[r2SCAN] lanthanum scandium indium nitride La5ScIn2N2 (I4/mmm) (remark: doubtful: the cell and its end members may not have kept one structure): formation energy referenced to the Pm-3m phases of Sc3InN and La3InN = 42.93 meV atom⁻¹
[PET-OMat-S (machine-learned potential)] LaSc2InN (P4/mmm) (remark: doubtful: the cell and its end members may not have kept one structure): formation energy referenced to the Pm-3m phases of Sc3InN and La3InN = 143.9 meV atom⁻¹
[PBEsol] lanthanum scandium indium nitride La2ScInN (P4/mmm) (remark: doubtful: the cell and its end members may not have kept one structure): formation energy referenced to the Pm-3m phases of Sc3InN and La3InN = 86.75 meV atom⁻¹